Within LAK on r2SCAN geometries, 3C-SiC:Sb (F-43m, 1.56% of C sites, [Sb] = 7.6×10²⁰ cm⁻³) (periodic dopants in charge state q = 0, undoped lattice parameters from r2SCAN, w/o SOC) (remark: not checked against measurements; the valence band edge is ill-defined) is found to have a calculated mean energy of the Sb p level in the gap (above the valence band edge) of 0.14 eV, a calculated bottom of the Sb p level in the gap (above the valence band edge) of -0.44 eV, a calculated top of the Sb p level in the gap (above the valence band edge) of 0.37 eV, a filling of the Sb p level in the gap of 100 % and a share on Sb of the Sb p level in the gap of 27 %.